First-principles data

SevenNet-l3i5 (machine-learned potential) gives ScHfN in P-6m2 a lowest optical phonon at the zone centre (negative if imaginary) of 35.85 cm⁻¹. PBEsol gives W2MoPt in P4/mmm a lowest optical phonon at the zone centre (negative if imaginary) of 128.3 cm⁻¹, a resistivity from phonons at 300 K (in the basal plane) of 13.09 μΩ cm, a resistivity from phonons at 300 K (along c) of 14.10 μΩ cm, an electron-phonon coupling constant λ of 0.669 and an electrons' mean free path at 300 K of 4.930 nm. r2SCAN predicts that BaSb$_{2}$Al$_{2}$O$_{7}$ in #155 (+2.4% axial strain along [11-20] at fixed cross-section) has a lowest optical phonon at the zone centre (negative if imaginary) of 46.74 cm⁻¹, a mean electronic relative permittivity of 3.215 and a long-wavelength refractive index (mean over directions) of 1.793. PET-OMAD-S (machine-learned potential) predicts that V3MoRu2 in P4/mmm has a lowest optical phonon at the zone centre (negative if imaginary) of 110.5 cm⁻¹. PBEsol gives Co$_{2}$Fe$_{3}$ in #12 a lowest optical phonon at the zone centre (negative if imaginary) of 153.8 cm⁻¹. PBEsol predicts that Sc$_{3}$RuAg$_{2}$ in #123 (+2% [001] uniaxial strain) has a lowest optical phonon at the zone centre (negative if imaginary) of 76.70 cm⁻¹. r2SCAN gives AlBN$_{2}$ in #160 (at 10 GPa) a lowest optical phonon at the zone centre (negative if imaginary) of 161.4 cm⁻¹, a mean lattice thermal conductivity at 300 K of 65.32 W/(m K), a lattice thermal conductivity across the c axis at 300 K of 73.81 W/(m K) and a mean lattice thermal conductivity at 300 K with a single isotope of each element of 66.86 W/(m K). HSE06 predicts that Hf$_{3}$CP$_{2}$ in #71 has a lowest optical phonon at the zone centre (negative if imaginary) of 88.18 cm⁻¹. optB88-vdW predicts that InSn in P4/mmm (at 1 GPa) has a lowest optical phonon at the zone centre (negative if imaginary) of 21.40 cm⁻¹. PET-OMat-S (machine-learned potential) gives ScRh2Ag in P4/mmm a lowest optical phonon at the zone centre (negative if imaginary) of 92.96 cm⁻¹. MACE-MPA-0 (machine-learned potential) predicts that CoNiGe$_{4}$ in #166 has a lowest optical phonon at the zone centre (negative if imaginary) of 70.06 cm⁻¹. PBEsol gives SrLaAgSSe$_{2}$ in #63 a lowest optical phonon at the zone centre (negative if imaginary) of 49.18 cm⁻¹, a mean electronic relative permittivity of 7.438 and a long-wavelength refractive index (mean over directions) of 2.727. PBEsol predicts that Zr$_{3}$RhIn$_{3}$Ge$_{2}$ in #189 has a lowest optical phonon at the zone centre (negative if imaginary) of 49.08 cm⁻¹. PBEsol predicts that LuScIn$_{4}$S$_{8}$ in #12 (biaxial ε$_{∥}$ = -3%, (010) plane) has a lowest optical phonon at the zone centre (negative if imaginary) of 48.30 cm⁻¹. r2SCAN gives Cs$_{2}$PbSe$_{2}$O$_{8}$ in #166 a lowest optical phonon at the zone centre (negative if imaginary) of -26.19 cm⁻¹, a mean electronic relative permittivity of 3.114, a long-wavelength refractive index (mean over directions) of 1.765 and a birefringence (extraordinary less ordinary index) of -0.074. r2SCAN predicts that WN$_{2}$ in #187 (biaxial ε$_{∥}$ = -1.2%, (10-10) plane) has a lowest optical phonon at the zone centre (negative if imaginary) of 576.0 cm⁻¹, a mean electronic relative permittivity of 13.03 and a long-wavelength refractive index (mean over directions) of 3.610. PBEsol gives hcp Ni in #194 ([1-100], [11-20] shear strain component = +1.5%) a lowest optical phonon at the zone centre (negative if imaginary) of 141.0 cm⁻¹. r2SCAN gives Sc$_{2}$HfO$_{2}$ in #71 a lowest optical phonon at the zone centre (negative if imaginary) of 96.32 cm⁻¹. PBEsol predicts that Li$_{2}$HgI$_{4}$ in #121 (at 0.5 GPa) has a lowest optical phonon at the zone centre (negative if imaginary) of 34.73 cm⁻¹, a mean electronic relative permittivity of 4.603 and a long-wavelength refractive index (mean over directions) of 2.146. PBEsol gives LaMnSi$_{2}$ in #63 a lowest optical phonon at the zone centre (negative if imaginary) of 106.3 cm⁻¹. PET-OMat-S (machine-learned potential) predicts that MoGeSi in #189 has a lowest optical phonon at the zone centre (negative if imaginary) of 75.02 cm⁻¹. PBEsol gives Mg$_{5}$Au in #123 a lowest optical phonon at the zone centre (negative if imaginary) of 75.10 cm⁻¹, a resistivity from phonons at 300 K (in the basal plane) of 6.354 μΩ cm, a resistivity from phonons at 300 K (along c) of 7.820 μΩ cm, an electron-phonon coupling constant λ of 0.352 and an electrons' mean free path at 300 K of 15.13 nm. PBEsol predicts that Li7TaO6 in R3 (-1.2% uniaxial strain along [0001]) has a lowest optical phonon at the zone centre (negative if imaginary) of 179.2 cm⁻¹, a mean electronic relative permittivity of 3.482, a long-wavelength refractive index (mean over directions) of 1.866 and a birefringence (extraordinary less ordinary index) of 0.034. PET-OMat-S (machine-learned potential) gives B$_{2}$AlP$_{2}$As in #119 a lowest optical phonon at the zone centre (negative if imaginary) of 158.7 cm⁻¹. PET-OMat-S (machine-learned potential) predicts that YCrF$_{6}$ in #148 (biaxially strained by -4.5% in the (0001) plane, cell otherwise fixed) has a lowest optical phonon at the zone centre (negative if imaginary) of 73.58 cm⁻¹. PBEsol predicts that Ag4Cu in Immm has a lowest optical phonon at the zone centre (negative if imaginary) of 62.41 cm⁻¹. PBEsol predicts that D03 Fe$_{3}$Ga has a lowest optical phonon at the zone centre (negative if imaginary) of 214.1 cm⁻¹. SevenNet-0 (machine-learned potential) gives Sr$_{2}$RuTlO$_{6}$ in #225 (remark: not the ground state) a lowest optical phonon at the zone centre (negative if imaginary) of -208.2 cm⁻¹. PET-MAD-S 1.6 (machine-learned potential) gives Al$_{6}$AsSb$_{5}$ in #25 a lowest optical phonon at the zone centre (negative if imaginary) of 47.44 cm⁻¹, a mean lattice thermal conductivity at 300 K of 28.12 W/(m K) and a mean lattice thermal conductivity at 300 K with a single isotope of each element of 28.69 W/(m K). PBEsol predicts that Ag$_{4}$Au$_{2}$TaNbS$_{8}$ in #115 (biaxial ε$_{∥}$ = -1%, (001) plane) has a lowest optical phonon at the zone centre (negative if imaginary) of 18.30 cm⁻¹. PBEsol predicts that YSc$_{2}$Pd$_{3}$ in #123 has a lowest optical phonon at the zone centre (negative if imaginary) of 66.44 cm⁻¹, a resistivity from phonons at 300 K (in the basal plane) of 13.44 μΩ cm, a resistivity from phonons at 300 K (along c) of 16.70 μΩ cm, an electron-phonon coupling constant λ of 0.385 and an electrons' mean free path at 300 K of 6.480 nm. MACE-MPA-0 (machine-learned potential) predicts that Pb$_{2}$AlNbO$_{6}$ in #123 has a lowest optical phonon at the zone centre (negative if imaginary) of -99.81 cm⁻¹.